Computed values

Task: estimate the GGA-PBEsol result for rhombohedral C1 Ge1 Si1 Sn1 in R3m, #160.
Answer: volume 18.4 Å^3/atom